Simulation summary

* La6ZnSb15 in Imm2: r2SCAN+rVV10 number of electrons in occupied 5s states per Sb atom 1.7, occupied Sb 5s band centre relative to EF -9.06 eV, number of electrons in occupied 5p states per Sb atom 3.4, occupied Sb 5p band centre relative to EF -2.50 eV
* GaH2P3O10·2H2O in P2/c: r2SCAN+rVV10 number of electrons in occupied 4s states per Ga atom 0.5, occupied Ga 4s band center relative to the valence band maximum -7.30 eV, number of electrons in occupied 4p states per Ga atom 0.8, occupied Ga 4p band center relative to the valence band maximum -5.09 eV, number of electrons in occupied 1s states per H atom 0.4, occupied H 1s band center relative to the valence band maximum -6.38 eV